Computed values

Formula; Space group; System; Functional; Remark; Surface energy per unit area [J m⁻²]
RuAl8; I4/mmm; (001) surface, 7.8 Å film; HSE06; doubtful: it includes the strain energy of another functional's geometry; 1.2
(1 1 0)-oriented Nb4 Ru5 Zn1 surface; P4/mmm; film thickness 6.7 Å; vdW-DF2; doubtful: it includes the strain energy of another functional's geometry; 1.5
(0 0 1)-oriented Cr1 F6 Na1 surface; Fm-3m; film thickness 12.2 Å; r2SCAN; doubtful: the reference from which the result counts may be unsound; 0.0
CsBr3; Pnma; (010) surface, 13.1 Å film; PET-OMat-S+D3(BJ) (machine-learned potential); -; 0.1